Simulation summary

1. Sm$_2$Rh$_3$Zn(0001) (No. 166): r2SCAN work function 2.9 eV
2. MnCo2Ga3 (P4/mmm): r2SCAN formation energy of the most stable exchange antisite pair 0.45 eV
3. Sc$_2$Pd$_2$In (No. 136): r2SCAN V/N 19 Å³ per atom
4. Sr$_2$Bi$_2$S$_5$ (No. 62): r2SCAN+rVV10 compression modulus 47 GPa
5. kesterite Ag$_2$ZnSnTe$_4$: r2SCAN+rVV10 elongation of the Wulff polyhedron 1.02, equilibrium morphology flatness 1, weighted surface energy of the Wulff shape 0.43 J m-2, formation energy E$_f$ of 5 nm NPs -0.127 eV/atom, sphericity (Wulff construction) 0.93, contribution of {001} to the surface area of the equilibrium crystal shape (ECS) 0.0 %
6. Ti$_6$CN(2$\bar{1}$$\bar{1}$2) (No. 163): r2SCAN surface energy γ 2.2 J m-2
7. MnNi4Zn3 (I4/mmm), (110) surface: r2SCAN surface energy γ 1.9 J m-2
8. Cu2CdGeTeS3 (Cm): r2SCAN+rVV10 ρ 5.18 g/cm3, energy relative to competing phases 39 meV atom⁻¹, cohesive energy E$_c$ 3.58 eV/atom